DFT results

When Cu5P (Cmmm) is calculated with DFT (r2SCAN), the minimum Cu–Cu interatomic distance is 2.52 angstrom and the NN Cu–P separation is 2.52 angstrom.
We ran DFT (r2SCAN) on Ni₂ScLaGe₂ (#164) and found that its average volume per atom is 18 Å^3/atom.
We ran r²SCAN+rVV10 on Y₅Sb₄Te (#71) and found that its D(EF) with spin-orbit interaction is 0.21 per eV per atom.
We ran hybrid DFT (HSE06) on BeCs₃F₅ (#140) and found that its calculated lowest direct bandgap is 8.04 eV and its calculated band gap in the presence of spin-orbit coupling is 8.02 eV.
When Pu₅Si₃ (#140) is calculated with DFT (r2SCAN), the ⟨q_Bader⟩(Pu) is 0.87 e and the ⟨q_Bader⟩(Si) is -1.45 e.
We ran DFT (r2SCAN) on CaBa₃Ge₂ (#72) and found that its me* along a is 0.15 mₑ, its electron mass parallel to the c-axis is 0.15 mₑ and its electron m* (∥ b) is 1.1 mₑ.
We ran DFT (r2SCAN) on In₄PdCa (#51) and found that its density of states at the Fermi level is 0.35 per eV per atom.
We ran r²SCAN+U+rVV10 on CuAgBr₄ (#15) and found that its largest local spin moment inside an integration sphere is 0.47 μB.
We ran r²SCAN+rVV10 on PtCu₂F₆ (#15) and found that its elastic constant C11 is 63.8 GPa, its elastic constant C12 is 47.6 GPa, its elastic constant C13 is 38.5 GPa, its elastic constant C22 is 135 GPa, its elastic constant C23 is 53.7 GPa and its elastic constant C33 is 135 GPa.
We ran DFT (r2SCAN) on CdCu₂GeSe₄ (#7) and found that its band gap Eg neglecting spin-orbit coupling (r2SCAN) is 0.20 eV. Experimentally, CdCu2GeSe4 (α, stannite type, I-42m) has a band gap of 1.2 eV.
When Ca₆P₃O (#36) is calculated with r²SCAN+rVV10, the N_3d(EF) of Ca in states/(eV·Ca atom) is 0.32, the N_3p(EF) of P in states/(eV·P atom) is 0.062 and the N_2p(EF) of O in states/(eV·O atom) is 0.027.
We ran DFT (r2SCAN) on SnCuHf (#186) and found that its imaginary part of the interband dielectric function at 0.5 eV is 28, its imaginary part of the interband dielectric function at 0.75 eV is 24, its imaginary part of the interband dielectric function at 1 eV is 22, its imaginary part of the interband dielectric function at 1.25 eV is 21, its imaginary part of the interband dielectric function at 1.5 eV is 27 and its imaginary part of the interband dielectric function at 2 eV is 18.
When K₃AsBr₆ (#14) is calculated with r²SCAN+rVV10, the ⟨q_Bader⟩(K) is 0.85 e, the ⟨q_Bader⟩(As) is 1.10 e and the ⟨q_Bader⟩(Br) is -0.61 e.
We ran r²SCAN shifted to the HSE06 gap on NpLi₃Se₄ (#13) and found that its static refractive index n(0) is 3.41, its optical dielectric constant is 11.6, its real part of the complex refractive index at 589 nm is 2.63, its static electronic birefringence is 0.974, its refractive-index anisotropy at 589 nm is 0.483 and its direct absorption edge (α = 1 μm⁻¹) is 0.98 eV.
When NaSr2WO6 (P21/c) is calculated with DFT (r2SCAN), the NN W–O separation is 1.91 angstrom, the NN Na–O separation is 2.30 angstrom and the NN Sr–O separation is 2.49 angstrom.
We ran DFT (r2SCAN) on Sc3Co2Ga (P4/mmm) and found that its d ln μ/d ln V of the magnetic moment μ is 1.34 and its bulk modulus B is 95.4 GPa.